Simulation summary

crystal	space group	system	functional	remark	result
LT-TiPtGe	-	Ru_Ti, 1 in 8	HSE12	-	net spin moment of the cell 4 μB; largest spin moment on one atom 2.686 μB
hexagonal In1 Pd3	P63/mmc	(0001) surface, 15.9 Å film	HISS	-	calculated band gap 0.0 eV
rhombohedral Co2 Ir1 Pt1	R-3m	(11-20) surface, 4.0 Å film	DFT-PBEsol	-	density of states within about 0.2 eV of the Fermi level 1.663 states/eV per atom; largest spin moment on one atom 1.968 μB
trigonal Ag1 In1 Zn1	P3m1	Mg_In, 1 in 9	DFT-r2SCAN	doubtful	density of states within about 0.4 eV of the Fermi level 0.283 states/eV per atom